First-principles data

DFT-PBEsol gives EuF$_2$ (Fm$\bar{3}$m) a mean Fermi velocity of 0.838 10⁵ m/s and a largest spin moment on one atom of 6.663 μB.
DFT-PBE gives delafossite CoPdO$_2$ a mean Fermi velocity of 5.351 10⁵ m/s.
optB88-vdW gives L11 CuNi a mean Fermi velocity of 3.574 10⁵ m/s.
revPBE predicts that CrB-type CaSi (remark: doubtful) has a mean Fermi velocity of 3.521 10⁵ m/s.